(101) surface of α-cristobalite SiO2 with 4.9 Q³ silanols/nm², band of the O-H stretch of OH bonded to Ru and Si (one mode per cell) at the reacting site before the step O-Ru(C5H5)* + HCOOH → O-Ru(O2CH)* + CpH (earlier: RuCp2 binds at O-H and loses Cp as CpH), A_cell = 1.6 nm²
functional: PBEsol
remark: not checked against measurements
per-cell infrared absorption intensity for light polarized normal to the surface: 7.7 km/mol